Computed values

Formula  Space group  Method  Mean atomic volume [Å^3/atom]
AlCsSe₂  Ama2  DFT (PBEsol)  37.2